Simulation summary

Calculations on an O atom (bonded to 1 In, 1 Ga and 2 Zn; 3.32 Å from the defect) at an O vacancy (charge +2; the missing O was bonded to 1 In, 1 Ga and 1 Zn; nearest metals Ga at 2.3 Å, In at 2.5 Å, Zn at 2.7 Å, Ga at 2.7 Å and Ga at 3.2 Å) in InGaZnO₄ (amorphous) with HSE06 on r2SCAN geometries (remark: such values missed their lab check; a learned potential made the glass) yield a quadrupole coupling C_Q of ¹⁷O of 1.86 MHz.